Computed values

## (11-20) HCoOCl surface (P63mc), 6.6 Å thick
hybrid DFT (HSE06) results
VBM depth below vacuum: 7.9 eV

## paramontroseite VO2 (Pnma), Rh_V, 1 out of 8
DFT-PBEsol results
density of states within about 0.4 eV of the Fermi energy: 0.492 states/eV per atom
DOS spin polarization near EF: 66.12 %
cell spin magnetic moment: 5.928 μB
highest spin magnetic moment among all atomic sites: 0.888 μB